compound, symmetry, case, method, remark, result, lab value
Hf1 N2 Nb1(010), #57, 10.5 Å thick film, HISS+SOC, doubtful: it includes the strain energy of another functional's geometry, surface formation energy 2.2 J m⁻², -
Bi1 K4 O12 Ta3, #229, "point defect Ti_Ta, 1/6 substitution", BEEF-vdW, -, substitutional energy 2.1 eV, -
cubic antiperovskite Ca3GeO, Pm-3m, "Zr substituting for Ca, 1 in 21", AM05, doubtful: it includes the strain energy of another functional's geometry, substitutional energy 2.0 eV, -
Ca1 Co1 H6 Li1, -, "(110) thin film, thickness ~9 Å, F replacing the outermost H atoms", DFT-PBEsol, -, thickness between the outermost atoms 9.380 angstrom; shortest interatomic distance between a substituted site and the remainder of the film 1.882 angstrom, -
ordered AlAs0.5Sb0.5(010), #166, 3.8 Å thick film, DFT-HSE06, doubtful, electron affinity χ 4.5 eV, -
Mg3Pt12Ag, P4/mmm, "neutral Pt vacancy (site 3 of 5), 32-atom cell", optB88-vdW, -, N(E) within ~0.4 eV of E_F 0.770 states/eV per atom, -
Ga1 I1 S1, #31, -, PET-OMat-S+D3(BJ) (machine-learned potential), -, Hill shear modulus 12.28 GPa; E_Hill 29.73 GPa; ν (Hill average) 0.211, -
Hf1 Ni6 Zn1, #187, -, DFT-HSE06, doubtful, elastic stiffness constant C44 56.50 GPa; ν (Hill average) 0.354; polycrystalline longitudinal elastic wave velocity v_l 4.806 km/s; aggregate shear-wave velocity V_S 2.284 km/s; elastic Debye temperature θ_D 333.1 K, -
Fe1 Mo1 Ta2(110), #225, 6.6 Å thick film, DFT (LDA), doubtful, E_vac − E_F 4.9 eV, -
Ti3Ta4VC4, P3m1, "Nb substituting for Ti (site 1 of 3), 1 in 12", DFT-PBEsol, -, N(E) within ~0.4 eV of E_F 0.647 states/eV per atom, -
Ba2 O5 Pb1 Sr1, #111, -, rev-vdW-DF2, doubtful: it includes the strain energy of another functional's geometry, enthalpy of mixing ΔH_mix from the P-43m end members Ba3PbO5 and Sr3PbO5 0.902 meV atom⁻¹, -
Cr2 Ni1 S4(001), #12, 10.3 Å thick film, DFT-PBEsol, -, computed band gap 0.0 eV, -
Al2 O3(010), #14, 12.0 Å thick film, DFT-r2SCAN, -, electron affinity χ 3.6 eV, Al2 O3 (phase not stated): electron affinity = 1.92 eV
Ir5 Ru7, #156, "point defect Co_Ru (site 4 of 7), with 14.3% cobalt", optB86b-vdW+SOC, -, N(E) within ~0.4 eV of E_F 0.996 states/eV per atom; total magnetic moment per cell 1.116 μB; largest on-site spin moment 1.127 μB; largest single-atom μ_orb (magnitude) 0.059 μB, -
Pt4Au, C2/m, -, WC, -, computed band gap 0.0 eV, -
As1 In7 Sb6, #119, "point defect Cd_In (site 2 of 4), 1/14 substitution", DFT-PBEsol, -, computed electronic gap between occupied and empty levels 0.000 eV, -
Ag1 Al1 Te2, #122, "point defect Ru_Ag, 1/8 substitution", DFT-r2SCAN, -, substitutional energy 2.2 eV, -
Hf1 N7 Ti4 Zr2, #160, "point defect O_N (site 4 of 7), with 14.3% oxygen", DFT-HSE06, -, N(E) within ~0.4 eV of E_F 0.326 states/eV per atom, -
Cu1 Pt1 Zr4, #97, -, r2SCAN+SOC, -, computed band gap 0.0 eV, -
Be1 O1, #176, "neutral point defect Vac_Be, beryllium-rich, 36 atoms/cell", PET-OMat-S (machine-learned potential), -, defect formation enthalpy ΔH_f 8.4 eV, -
Ge1 Mg2 O4, #74, "point defect Ga_Ge, 1/4 substitution", r2SCAN+SOC, doubtful, computed max. energy gap near E_F 3.763 eV; computed electronic gap between occupied and empty levels 0.000 eV, "Ge1 Mg2 O4 (spinel, Fd-3m): optical gap = 5.1 eV (film, spectroscopic ellipsometry)"
Heusler ScCu2Al(110), -, 4.3 Å thick film, SOGGA, -, surface formation energy 1.7 J m⁻², -
Al6 Mo1 Nb1(010), #12, 9.7 Å thick film, DFT-HSE06, doubtful: it includes the strain energy of another functional's geometry, surface formation energy 1.9 J m⁻², -
ordered Sr0.5Ca2.5Ga2P4, #5, -, DFT (LDA), -, orientationally averaged effective hole mass (harmonic average) 0.283 m₀, -